formula & case & functional & remark & result \\
\hline
adsorbate-free Ge(100) with buckled Ge-Ge dimers in a p(2×2) arrangement & C atom (in C2H5; bonded to 3 H and C) of reacted ZnEt2 (split into C2H5Zn (on Ge) and C2H5 (on Ge)), coverage 0.78 × 10¹⁴ cm⁻² & r²SCAN ΔSCF on r²SCAN+rVV10 geometries & not checked against measurements; other products may be lower & core-level C 1s binding-energy shift (relative to C bonded to 3 H and C in gaseous ZnEt2) -0.90 eV; initial-state part of the C 1s shift (relative to C bonded to 3 H and C in gaseous ZnEt2) 0.88 eV; final-state (screening) part of the C 1s shift (relative to C bonded to 3 H and C in gaseous ZnEt2) -1.78 eV \\
clean W(110) & C atom (bonded to 3 H and Si; one of 5 alike) of intact adsorbed SiMe3(NHSiMe3), coverage 0.88 × 10¹⁴ cm⁻² & RPBE ΔSCF on r²SCAN+rVV10 geometries & not checked against measurements; at best metastable, as a reacted form is lower; the hole is probably overscreened in this small cell; a charge-transfer final state, so the main line may lie higher & core-level C 1s binding-energy shift (relative to C bonded to 3 H and Si in gaseous SiMe3(NHSiMe3), after adding the adsorbate-free surface's work function) 0.14 eV \\